Calculated properties

- TaZrHfSe6 in P3m1, -0.5% (0001) biaxial strain: r2SCAN+D3(BJ) density of states within about 0.2 eV of the Fermi level 0.300 states/eV per atom, energy relative to the unstrained cell 0.600 meV/atom, mean in-plane stress, positive in tension -0.772 GPa
- TiC (titanium carbide) in P63/mmc: BLYP longitudinal speed of sound in a polycrystal 9.213 km/s, transverse speed of sound in a polycrystal 5.343 km/s, elastic Debye temperature 788.6 K [expt.: TiC (Fm-3m): longitudinal speed of sound = 10.12 km/s (ceramic, ultrasonic pulse-echo), transverse speed of sound = 6.1 km/s (ceramic, 96% dense, pulse-echo ultrasonic), Debye temperature = 923 K]
- scheelite-type BaWO4 in I41/a, started as C2/c: HSE (remark: doubtful: a label or description may not fit the structure that was computed) calculated band gap 6.23 eV
- CrIr2Ni9 in P4/mmm, on the lattice of CrFe2Ni9: LDA magnetic moment 0.18 μB/atom